crystal; symmetry; case; functional; remark; result
Y4CTe2 (001); C2/m, #12; 14.6 Å thick film; DFT (PBEsol); -; DOS near EF (about ±0.2 eV) 0.671 states/eV per atom
Sr2RhGa (11-20); R3m, #160; 10.7 Å thick film; HSE06 hybrid DFT; doubtful: it includes the strain energy of another functional's geometry; surface formation energy 0.66 J/m^2
ScIBr; P21/m, #11; -; r2SCAN+D3(BJ); -; mean spacing of neighbouring layers 6.894 Å
Co2Pt2Ni3; I4/mmm, #139; -; PET-OMat-S (machine-learned potential); -; lowest optical phonon frequency at Γ (imaginary shown as negative) 67.23 cm^-1
Y2Ni4AlGe3; P-4m2, #115; -; HSE06 hybrid DFT; -; DOS near EF (about ±0.4 eV) 0.431 states/eV per atom
Ti5Se3S; Cm, #8; -; r2SCAN meta-GGA; -; V/N 17.8 Å3/atom
Ba5Ga2Al3Sn; P-6m2, #187; neutral tin vacancy, 44-atom supercell, elemental reference states; HSE06 hybrid DFT; doubtful: it includes the strain energy of another functional's geometry; E_f 2.18 eV
Ta2WMoS8; P3m1, #156; vanadium incorporated on the tantalum sublattice (site 1 of 2), 1 of 6 replaced; SevenNet-l3i5 (machine-learned potential); doubtful: it includes the strain energy of another functional's geometry; substitution energy E_sub 0.52 eV
Ca3Al2Si2 (010); Immm, #71; 11.1 Å thick film; HSE06 hybrid DFT; -; electron work function 3.43 eV
Sr2AuIn7; P4mm, #99; neutral boron interstitial, 30 atoms per supercell; DFT (PBEsol); -; DOS near EF (about ±0.4 eV) 0.330 states/eV per atom
Y3C; Immm; (010) surface, 5.0 Å film; DFT (PBEsol); -; surface formation energy 0.91 J/m^2
YAuAgIn; -; (110)-oriented film, ≈10 Å thick, Ag → Cu substitution at the outermost Ag sites; r2SCAN meta-GGA; -; calculated energy band gap 0.00 eV
Ti3CoSi2; Pnnm; (001) surface, 11.2 Å film; HSE06 hybrid DFT; doubtful: it includes the strain energy of another functional's geometry; surface formation energy 2.66 J/m^2
Sc3Se; P1, #1; -; r2SCAN meta-GGA; -; "lattice parameter a 5.439 Å; unit cell dimension b 8.353 Å; unit-cell parameter c 8.353 Å"
TiPt2S2Se4; P-3m1; neutral Se-on-S antisite, 36-atom cell, from the pure elements; rMS-RPBEl; doubtful: it includes the strain energy of another functional's geometry; E_f 0.20 eV
In7GaSe4S4; P1, #1; neutral indium vacancy (site 2 of 7), 32-atom supercell, elemental reference states; r2SCAN+D3(BJ); doubtful: it includes the strain energy of another functional's geometry; E_f 2.85 eV
Ag3AsS4; Pmn21; Ga substituting for Ag (site 1 of 2), 1 in 12; WC; -; calculated gap between the highest occupied and lowest unoccupied levels 0.649 eV
Nb2CuCS2; P3m1; -; r2SCAN meta-GGA; -; "lattice parameter a 3.362 Å; unit-cell parameter c 9.003 Å"
MgTaPt2 (110); P4/mmm, #123; 12.1 Å thick film; DFT (PBEsol); -; electron work function 4.52 eV
Ti4Ni4Ge3Si; Pm, #6; -; HISS; -; DOS near EF (about ±0.4 eV) 0.193 states/eV per atom
CoCuAl6; Pmmm, #47; neutral cobalt vacancy, 32 atoms per supercell; PBEsol+DMFT; -; "largest lasting magnetic moment of any d shell in the paramagnetic regime 0.190 Bohr magnetons; largest instantaneous d-shell magnetic moment 1.334 Bohr magnetons"
Ni3Se4O10Cl2; C2/m, #12; neutral selenium-on-chlorine antisite, 38 atoms per supercell; PBEsol+DMFT; not the ground state; "largest lasting magnetic moment of any d shell in the paramagnetic regime 1.877 Bohr magnetons; largest instantaneous d-shell magnetic moment 1.912 Bohr magnetons"
RuFeP2; Pmc21, #26; -; MS-B86bl; -; V/N 12.2 Å3/atom
Ca2BiF (100); P4/nmm, #129; 11.6 Å thick film; HSEsol+SOC; -; calculated energy band gap 0.84 eV